[DD-r²SCAN] AlN (aluminum nitride), Ir substituting for Al (Ir_Al), spin magnetic moments of 0 and 1 μB in charge states +2 and +1, respectively (remark: such values missed their lab check): vertical emission energy if radiative (electron capture at charge +2) = 3.87 eV, vertical photoionization energy (electron release from charge +1) = 5.45 eV, vertical emission energy if radiative (hole capture at charge +1) = 1.20 eV, vertical photoionization energy (hole release from charge +2) = 2.78 eV
[HISS] β-Ga2O3 (C2/m), Hf on Ga's site next to a vacancy of Ga, on the Ga site with 4 O neighbours at a mean 1.84 Å and the Ga site with 4 O neighbours at a mean 1.84 Å, net spin 2 μB at charge +2 and 1 μB at charge +1 (remark: one charge is never the lowest (negative U); the pair isn't bound at some charges; such values missed their lab check): vertical emission energy if radiative (electron capture at charge +2) = 0.82 eV, vertical photoionization energy (electron release from charge +1) = 5.29 eV
[HISS] CaF2 (Fm-3m), Na on Ca's site, net spin 2 μB at charge +1 and 1 μB at charge 0 (remark: such values missed their lab check): vertical emission energy if radiative (electron capture at charge +1) = 5.86 eV, vertical photoionization energy (hole release from charge +1) = 4.74 eV
[DD-r²SCAN] monoclinic HfO₂ (P2₁/c, No. 14), C-La pair (C_O–La_Hf), 4-fold Hf-coordinated O site, mean distance 2.20 Å, total magnetic moment 0 μB for q = -1 and 1 μB for q = -2, metastable configuration for q = -1 (remark: a lower electronic state was found; such values missed their lab check): vertical emission energy if radiative (electron capture at charge -1) = 2.70 eV, vertical photoionization energy (electron release from charge -2) = 4.46 eV
[HSE06 hybrid DFT] ordered Hf₀.₅Zr₀.₅O₂ (Pc, No. 7), F substituting for O (F_O), at an O site coordinated by 1 Hf and 2 Zr (mean distance 2.11 Å), magnetic moment 1 μB in charge state 0 and 0 μB in charge state -1 (remark: a lower electronic state was found; the host also self-traps holes; such energies were too low in their lab check): vertical emission energy if radiative (hole capture at charge -1) = 4.04 eV
[HSE06 hybrid DFT] rutile (O₂Ti), Cu substituting for Ti (Cu_Ti), spin magnetic moments of 2 and 1 μB in charge states -1 and -2, respectively (remark: depends on the cell's size; such energies were too low in their lab check): vertical emission energy if radiative (electron capture at charge -1) = 1.69 eV, vertical photoionization energy (electron release from charge -2) = 3.37 eV
[DD-r²SCAN] HfO₄Si (I4₁/amd, No. 141), Fe substituting for Hf (Fe_Hf), spin magnetic moments of 5 and 4 μB in charge states -1 and -2, respectively (remark: such values missed their lab check): vertical emission energy if radiative (electron capture at charge -1) = 2.79 eV, vertical photoionization energy (electron release from charge -2) = 4.73 eV, vertical emission energy if radiative (hole capture at charge -2) = 3.85 eV, vertical photoionization energy (hole release from charge -1) = 5.80 eV
[HSE06 hybrid DFT] 4H-CSi (P6₃mc, No. 186), Zn substituting for Si (Zn_Si), h Si site, moment 2 μB for q = 0 and 1 μB for q = -1, metastable structure for q = 0 and -1 (remark: the spin is unsure; such energies were too low in their lab check): vertical emission energy if radiative (electron capture at charge 0) = 2.13 eV, vertical photoionization energy (electron release from charge -1) = 2.72 eV, vertical emission energy if radiative (hole capture at charge -1) = 0.42 eV, vertical photoionization energy (hole release from charge 0) = 1.01 eV
[HISS] ZnO (zinc oxide), P substituting for O (P_O), spin magnetic moments of 1 and 0 μB in charge states +2 and +1, respectively (remark: one charge is never the lowest (negative U); such values missed their lab check): vertical emission energy if radiative (electron capture at charge +2) = 0.83 eV, vertical photoionization energy (electron release from charge +1) = 2.80 eV, vertical emission energy if radiative (hole capture at charge +1) = 0.66 eV, vertical photoionization energy (hole release from charge +2) = 2.63 eV
[HISS] ZnSe (zinc selenide), Zn vacancy defect (Vac_Zn), spin magnetic moments of 1 and 0 μB in charge states -1 and -2, respectively (remark: such values missed their lab check): vertical emission energy if radiative (electron capture at charge -1) = 1.52 eV, vertical photoionization energy (hole release from charge -1) = 1.34 eV
[DD-r²SCAN] Si, As-As pair (As_Si–As_Si), spin magnetic moments of 0 and 1 μB in charge states +2 and +1, respectively (remark: the pair isn't bound at some charges; such values missed their lab check): vertical emission energy if radiative (electron capture at charge +2) = 0.50 eV, vertical photoionization energy (electron release from charge +1) = 0.92 eV, vertical emission energy if radiative (hole capture at charge +1) = 0.23 eV, vertical photoionization energy (hole release from charge +2) = 0.64 eV
[HSE06 hybrid DFT] zinc-blende GaP (F-43m), vacancy of Ga, net spin 1 μB at charge -2 and 0 μB at charge -3 (remark: such energies were too low in their lab check): vertical emission energy if radiative (electron capture at charge -2) = 0.84 eV, vertical photoionization energy (electron release from charge -3) = 1.35 eV, vertical emission energy if radiative (hole capture at charge -3) = 0.91 eV, vertical photoionization energy (hole release from charge -2) = 1.41 eV
[HSE06 hybrid DFT] cubic yttrium sesquioxide, Mn-for-Y substitution, Y site with 6 O ligands, mean bond length 2.28 Å, net spin moment 4 μB when the charge is 0 and 5 μB when it is -1 (remark: the host also self-traps holes; such energies were too low in their lab check): vertical emission energy if radiative (hole capture at charge -1) = 1.05 eV, vertical photoionization energy (hole release from charge 0) = 4.54 eV
[HISS] GaAs (gallium arsenide), O-vacancy pair (O_As–Vac_Ga), spin magnetic moments of 1 and 0 μB in charge states -1 and -2, respectively (remark: such values missed their lab check): vertical emission energy if radiative (electron capture at charge -1) = 0.65 eV, vertical photoionization energy (electron release from charge -2) = 1.26 eV, vertical emission energy if radiative (hole capture at charge -2) = 0.46 eV, vertical photoionization energy (hole release from charge -1) = 1.07 eV
[HSE06 hybrid DFT] bixbyite In2O3 (Ia-3), Ga on In's site next to a vacancy of In, on the In site with 6 O neighbours at a mean 2.18 Å and the In site with 6 O neighbours at a mean 2.19 Å, net spin 1 μB at charge -2 and 0 μB at charge -3, in a metastable form at charge -2 (remark: one charge is never the lowest (negative U); the host also self-traps holes; such energies were too low in their lab check): vertical emission energy if radiative (hole capture at charge -3) = 0.84 eV
[HSE06 hybrid DFT] tetragonal O₃SrTi (I4/mcm, No. 140), Al substituting for Ti (Al_Ti), spin magnetic moments of 1 and 0 μB in charge states 0 and -1, respectively (remark: one charge is never the lowest (negative U); depends on the cell's size; may include a distortion of the host itself; such energies were too low in their lab check): vertical emission energy if radiative (electron capture at charge 0) = 1.86 eV, vertical photoionization energy (hole release from charge 0) = 1.49 eV
[DD-r²SCAN] rutile SnO2 (P42/mnm), C on O's site, net spin 0 μB at charge 0 and 1 μB at charge -1 (remark: one charge is never the lowest (negative U); a lower electronic state was found; such values missed their lab check): vertical emission energy if radiative (electron capture at charge 0) = 0.54 eV, vertical photoionization energy (electron release from charge -1) = 2.26 eV, vertical emission energy if radiative (hole capture at charge -1) = 1.73 eV, vertical photoionization energy (hole release from charge 0) = 3.45 eV
[r2SCAN meta-GGA] GaN (gallium nitride), Cd-Zn pair (Cd_Ga–Zn_Ga), M_tot = 1 μ_B at q = -1, M_tot = 0 μ_B at q = -2, metastable state at q = -2 (remark: the pair isn't bound at some charges; such energies were too low in their lab check): vertical emission energy if radiative (electron capture at charge -1) = 1.11 eV, vertical photoionization energy (electron release from charge -2) = 1.69 eV, vertical emission energy if radiative (hole capture at charge -2) = 0.67 eV, vertical photoionization energy (hole release from charge -1) = 1.25 eV
[HISS] baddeleyite (O₂Zr), N substituting for O (N_O), 3-fold Zr-coordinated O site, mean distance 2.09 Å, total magnetic moment 0 μB for q = +3 and 1 μB for q = +2, metastable configuration for q = +3 (remark: one charge is never the lowest (negative U); a lower electronic state was found; such values missed their lab check): vertical emission energy if radiative (electron capture at charge +3) = 3.54 eV
[HSE06 hybrid DFT] zinc-blende InP (F-43m), Cr on In's site, net spin 2 μB at charge +1 and 3 μB at charge 0 (remark: may be a broken-symmetry spin state; such energies were too low in their lab check): vertical emission energy if radiative (electron capture at charge +1) = 0.94 eV, vertical photoionization energy (electron release from charge 0) = 1.32 eV, vertical photoionization energy (hole release from charge +1) = 0.41 eV
[r2SCAN meta-GGA] MgO (Fm-3m), Pt on Mg's site, net spin 1 μB at charge +1 and 2 μB at charge 0 (remark: such energies were too low in their lab check): vertical emission energy if radiative (electron capture at charge +1) = 1.48 eV, vertical photoionization energy (electron release from charge 0) = 4.61 eV, vertical emission energy if radiative (hole capture at charge 0) = 1.08 eV, vertical photoionization energy (hole release from charge +1) = 4.21 eV
[DD-r²SCAN] hexagonal La2O3 (P-3m1), Co on La's site, net spin 5 μB at charge +1 and 4 μB at charge 0 (remark: the host also self-traps holes; such values missed their lab check): vertical emission energy if radiative (hole capture at charge 0) = 0.28 eV, vertical photoionization energy (hole release from charge +1) = 2.54 eV
[HISS] h-BN, N-on-B antisite defect (N_B), spin magnetic moments of 1 and 0 μB in charge states +1 and 0, respectively (remark: such values missed their lab check): vertical emission energy if radiative (electron capture at charge +1) = 2.95 eV, vertical photoionization energy (electron release from charge 0) = 4.93 eV, vertical emission energy if radiative (hole capture at charge 0) = 1.33 eV, vertical photoionization energy (hole release from charge +1) = 3.31 eV
[r2SCAN meta-GGA] α-quartz O₂Si, N-Li pair (N_O–Liᵢ), spin magnetic moments of 1 and 0 μB in charge states +1 and 0, respectively (remark: such energies were too low in their lab check): vertical emission energy if radiative (electron capture at charge +1) = 3.76 eV, vertical photoionization energy (electron release from charge 0) = 6.29 eV, vertical emission energy if radiative (hole capture at charge 0) = 0.32 eV, vertical photoionization energy (hole release from charge +1) = 2.85 eV